First-principles data

We ran r2SCAN+rVV10 on an N atom (in C12H30HfN3; bonded to 2 C and Hf; one of 3 alike) of the adsorbed product of the step O-H* + Hf(NEt2)4 → O-Hf(NEt2)3* + HNEt2 on (101) surface of α-cristobalite SiO2 with a single-silanol density of 4.9 nm⁻² (adsorbed at an areal density of 0.61/nm²) (remark: the product may have lower forms) and found that its bond length N-C is 1.46 Å, its bond length N-Hf is 2.05 Å and its height above the adsorbate-free surface's top heavy atom is 2.4 Å.